A (110) slab of face-centered cubic Cs (13.4 Å film) was studied in DFT (PBEsol), where its average nearest-neighbor distance equals 5.362 angstrom, its separation of the film's two opposite outermost atomic planes equals 10.73 angstrom and its closest atom–atom distance equals 5.361 angstrom.
A (001) slab of MnP-type NiSi (space group Pnma, orthorhombic) (11.2 Å film) was studied in DFT (PBE), where its average nearest-neighbor distance equals 2.284 angstrom, its separation of the film's two opposite outermost atomic planes equals 9.885 angstrom and its closest atom–atom distance equals 2.257 angstrom.
Within DFT (PBE), a (10-10) slab of HfN3Ti2 (space group P-3m1, trigonal) (10.7 Å film) is found to have an average nearest-neighbor distance of 2.061 angstrom, a separation of the film's two opposite outermost atomic planes of 9.477 angstrom and a closest atom–atom distance of 1.964 angstrom.
Within DFT (r2SCAN), a (010) slab of BaS2Sn (space group P21/c, monoclinic) (12.5 Å film) is found to have an average nearest-neighbor distance of 2.693 angstrom, a separation of the film's two opposite outermost atomic planes of 9.224 angstrom and a closest atom–atom distance of 2.515 angstrom.
The (100) surface of TiCuAl4 (space group P4/nmm) (8.0 Å film) was studied in DFT (PBE), where its average nearest-neighbor distance equals 2.527 angstrom, its separation of the film's two opposite outermost atomic planes equals 6.455 angstrom and its closest atom–atom distance equals 2.445 angstrom.
A (11-20) slab of AlGaInSb3 (space group P3m1, trigonal) (8.9 Å film) was studied in DFT (PBEsol), where its average nearest-neighbor distance equals 2.680 angstrom, its separation of the film's two opposite outermost atomic planes equals 7.649 angstrom and its closest atom–atom distance equals 2.630 angstrom.
A (001) slab of Nb5Te4 (space group I4/m, tetragonal) (7.3 Å film) was studied in DFT (PBEsol), where its average nearest-neighbor distance equals 2.752 angstrom, its separation of the film's two opposite outermost atomic planes equals 5.930 angstrom and its closest atom–atom distance equals 2.725 angstrom.
A (010) slab of Cd2O4Sn (space group Pbam, orthorhombic) (5.0 Å film) was studied in DFT (PBEsol), where its average nearest-neighbor distance equals 2.090 angstrom, its separation of the film's two opposite outermost atomic planes equals 3.512 angstrom and its closest atom–atom distance equals 2.056 angstrom.
A (100) slab of ordered Ga0.5Al0.5N (space group Pmn21, orthorhombic) (9.5 Å film) was studied in DFT (PBE), where its average nearest-neighbor distance equals 1.872 angstrom, its separation of the film's two opposite outermost atomic planes equals 8.034 angstrom and its closest atom–atom distance equals 1.796 angstrom.
Within DFT (r2SCAN), a (010) slab of GeNi2SiTi2 (space group P21/m, monoclinic) (7.3 Å film) is found to have an average nearest-neighbor distance of 2.362 angstrom, a separation of the film's two opposite outermost atomic planes of 5.985 angstrom and a closest atom–atom distance of 2.238 angstrom.
Within DFT (PBEsol), a (001) slab of TaW2 (space group Fmmm, orthorhombic) (13.5 Å film) is found to have an average nearest-neighbor distance of 2.711 angstrom, a separation of the film's two opposite outermost atomic planes of 11.17 angstrom and a closest atom–atom distance of 2.697 angstrom.
A (001) film of HfO2 (about 8 Å thick, with Se for the outermost O) was studied in DFT (PBEsol), where its average nearest-neighbor distance equals 2.155 angstrom, its geometric thickness (center to center of the outermost atoms) equals 8.526 angstrom and its minimum distance d_min from a substitution site to any atom in the rest of the slab equals 2.534 angstrom.
Within DFT (PBE), a (110) slab of pyrite-type PdSe2 (8.8 Å film) is found to have an average nearest-neighbor distance of 2.450 angstrom, a separation of the film's two opposite outermost atomic planes of 8.653 angstrom and a closest atom–atom distance of 2.364 angstrom.
Within DFT (PBE), a (001) slab of KS2Sb (space group C2/c, monoclinic) (11.9 Å film) is found to have an average nearest-neighbor distance of 2.630 angstrom, a separation of the film's two opposite outermost atomic planes of 9.249 angstrom and a closest atom–atom distance of 2.368 angstrom.
Within DFT (r2SCAN), a (100) slab of beta-Ni2P2Th (6.1 Å film) is found to have an average nearest-neighbor distance of 2.379 angstrom, a separation of the film's two opposite outermost atomic planes of 4.561 angstrom and a closest atom–atom distance of 2.180 angstrom.
A 2D form of ReS8Sn2W was studied in DFT (PBE), where its average nearest-neighbor distance equals 2.441 angstrom, its geometric thickness (center to center of the outermost atoms) equals 3.161 angstrom, its unit cell dimension a equals 6.691 angstrom, its unit-cell parameter b equals 12.62 angstrom, its average distance from Re to its 6 nearest neighbors equals 2.402 angstrom and its average distance from W to its 6 nearest neighbors equals 2.430 angstrom.
A (100) slab of Al5Cu3Ru2 (space group C2/m, monoclinic) (18.2 Å film) was studied in DFT (PBEsol), where its average nearest-neighbor distance equals 2.484 angstrom, its separation of the film's two opposite outermost atomic planes equals 16.97 angstrom and its closest atom–atom distance equals 2.383 angstrom.
Within DFT (PBEsol), a (001) slab of FeB-type NiY (space group Pnma, orthorhombic) (8.1 Å film) is found to have an average nearest-neighbor distance of 2.574 angstrom, a separation of the film's two opposite outermost atomic planes of 6.824 angstrom and a closest atom–atom distance of 2.402 angstrom.
A (10-10) slab of stage-1 C6Li (7.5 Å film) was studied in DFT (PBEsol), where its average nearest-neighbor distance equals 1.485 angstrom, its separation of the film's two opposite outermost atomic planes equals 6.101 angstrom and its closest atom–atom distance equals 1.292 angstrom.
The (001) surface of Al2Cu (space group Immm) (16.6 Å film) was studied in DFT (PBEsol), where its average nearest-neighbor distance equals 2.669 angstrom, its separation of the film's two opposite outermost atomic planes equals 15.12 angstrom and its closest atom–atom distance equals 2.665 angstrom.
A (100) slab of AsTa (space group I41md, tetragonal) (8.7 Å film) was studied in DFT (PBE), where its average nearest-neighbor distance equals 2.582 angstrom, its separation of the film's two opposite outermost atomic planes equals 7.168 angstrom and its closest atom–atom distance equals 2.446 angstrom.
A (001) slab of rock-salt CTa (8.9 Å film) was studied in DFT (PBEsol), where its average nearest-neighbor distance equals 2.126 angstrom, its separation of the film's two opposite outermost atomic planes equals 6.773 angstrom and its closest atom–atom distance equals 2.040 angstrom.
The (101) surface of Zr2Si (space group I4/mcm) (4.1 Å film) was studied in DFT (PBEsol), where its average nearest-neighbor distance equals 2.679 angstrom, its separation of the film's two opposite outermost atomic planes equals 2.579 angstrom and its closest atom–atom distance equals 2.561 angstrom.
Within DFT (PBE), a (100) slab of AuGeSc (space group P4/nmm, tetragonal) (4.8 Å film) is found to have an average nearest-neighbor distance of 2.695 angstrom, a separation of the film's two opposite outermost atomic planes of 3.356 angstrom and a closest atom–atom distance of 2.610 angstrom.
A sheet of AgPb4O4Cl (space group P4/n) (2 layers) was studied in rev-vdW-DF2, where its average nearest-neighbor distance equals 2.306 angstrom, its geometric thickness (center to center of the outermost atoms) equals 12.14 angstrom and its average interlayer spacing equals 6.287 angstrom.
A (100) slab of CaGa3Si (space group I4mm, tetragonal) (4.5 Å film) was studied in DFT (PBE), where its average nearest-neighbor distance equals 2.729 angstrom, its separation of the film's two opposite outermost atomic planes equals 2.663 angstrom and its closest atom–atom distance equals 2.563 angstrom.
Within DFT (PBEsol), the (001) surface of Na2S (space group Pnma) (4.2 Å film) is found to have an average nearest-neighbor distance of 2.625 angstrom, a separation of the film's two opposite outermost atomic planes of 2.369 angstrom and a closest atom–atom distance of 2.620 angstrom.
Within DFT (PBE), the (110) surface of Cr (space group Im-3m) (10.1 Å film) (remark: doubtful) is found to have an average nearest-neighbor distance of 2.407 angstrom, a separation of the film's two opposite outermost atomic planes of 7.898 angstrom and a closest atom–atom distance of 2.392 angstrom.
Within DFT (PBEsol), a (11-20) slab of CNZr2 (space group R-3m, rhombohedral) (4.9 Å film) is found to have an average nearest-neighbor distance of 2.236 angstrom, a separation of the film's two opposite outermost atomic planes of 3.292 angstrom and a closest atom–atom distance of 2.216 angstrom.
Within DFT (PBE), a (010) slab of ordered NiGe0.5Si0.5 (about 12 Å thick (on the ordered crystal's own axes), with Ta for the outermost Ge) is found to have an average nearest-neighbor distance of 2.337 angstrom, a geometric thickness (center to center of the outermost atoms) of 10.28 angstrom and a minimum distance d_min from a substitution site to any atom in the rest of the slab of 2.447 angstrom.
A (11-20) slab of N2SiZn (space group P3m1, trigonal) (7.7 Å film) was studied in DFT (PBE), where its average nearest-neighbor distance equals 1.773 angstrom, its separation of the film's two opposite outermost atomic planes equals 6.728 angstrom and its closest atom–atom distance equals 1.641 angstrom.
Within DFT (PBE), the (100) surface of VMnP (space group P4/nmm) (6.9 Å film) (remark: doubtful) is found to have an average nearest-neighbor distance of 2.348 angstrom, a separation of the film's two opposite outermost atomic planes of 5.596 angstrom and a closest atom–atom distance of 2.304 angstrom.